Q: What does LDA give for tetragonal PbGeTe4 (I422) (+0.5% biaxial strain in the (001) plane)?
A: The mean atomic volume is 29.5 Å3/atom.